{"formula": "La3ScGe3", "sg": "P-62m, no. 189", "xc": "r2SCAN", "atomic volume [Å3/atom]": 27.2}
{"formula": "Zr2W2Mn3", "sg": "P6/mmm, no. 191", "xc": "r2SCAN", "modulus of elasticity in shear [GPa]": 89, "Young's modulus of elasticity [GPa]": 220}
{"formula": "Cu15O12(AsO4)2", "sg": "P-1, no. 2", "xc": "r2SCAN", "energy change from FM to the most stable non-FM ordering [meV per magnetic atom]": -43}
{"formula": "Y2Mn3P4", "sg": "Cmce, no. 64", "xc": "r2SCAN+rVV10", "maximum local moment m_max [μ_B]": 3.61, "magnetisation μ_0M [T]": 0.29, "spin polarization ratio at the Fermi energy (absolute value) [%]": 24, "energy change from FM to the most stable non-FM ordering [meV per magnetic atom]": -121}